DFT-r2SCAN run on NbW₂MoSe₈ (space group P6̄m2, no. 187), neutral Mo on the W site, 36-atom cell finished: D(E) averaged from about 0.4 eV below to about 0.4 eV above E_F = 0.227 states/eV per atom